Task: estimate the r2SCAN meta-GGA result for BaIn4Se7(011) (Pc, no. 7).
Answer: E_surf 0.4 J/m2

Q: What does DFT (PBEsol) give for Mg3Pd6Sn(113) (P4/mmm, no. 123)?
A: The E_surf is 1.5 J/m2.

Task: estimate the r2SCAN meta-GGA result for Mg2AsI6F(011) (P-1, no. 2).
Answer: E_surf 0.1 J/m2

Task: estimate the r2SCAN meta-GGA result for LaAcBe2O5(100) (Cc, no. 9).
Answer: E_surf 1.1 J/m2

Q: What does DFT (PBEsol) give for Ta6InSb(321) (Pm-3, no. 200)?
A: The E_surf is 2.4 J/m2.

Q: What does r2SCAN+rVV10 give for ordered CdSb0.25P0.75(111) (Pc, no. 7)?
A: The E_surf is 0.7 J/m2.

Task: estimate the r2SCAN meta-GGA result for SrGe8O2(01-12) (P-3m1, no. 164).
Answer: E_surf 1.1 J/m2

Q: What does r2SCAN meta-GGA give for Zr5Mo(001) (C2/m, no. 12)?
A: The E_surf is 1.8 J/m2.

Q: What does r2SCAN+D4 give for the (10-11) surface of Zr (R-3m)?
A: The E_surf is 1.8 J/m2.
Experiment gives Zr (α (hcp), P63/mmc) a mean surface energy of 1.9 J/m².

Task: estimate the r2SCAN meta-GGA result for MnCoSi4(001) (Cmce, no. 64) (nonmagnetic calculation) (remark: may be polar).
Answer: E_surf 2.2 J/m2

Q: What does r2SCAN+U give for WMoO3(10-14) (R3c, no. 161)?
A: The E_surf is 1.7 J/m2.

Task: estimate the r2SCAN meta-GGA result for ErPd5As(113) (P4/mmm, no. 123).
Answer: E_surf 1.4 J/m2

Task: estimate the r2SCAN meta-GGA result for TiNb2C3(131) (C2/m, no. 12).
Answer: E_surf 1.6 J/m2

Q: What does r2SCAN meta-GGA give for MgTi4GeN4(10-13) (P63/mmc, no. 194)?
A: The E_surf is 2.0 J/m2.

Q: What does DFT (PBEsol) give for HfTiPt4Zn2(113) (P4/mmm, no. 123)?
A: The E_surf is 1.9 J/m2.

Q: What does DFT (PBEsol) give for Mo2SiAs(11-24) (P-6m2, no. 187)?
A: The E_surf is 2.3 J/m2.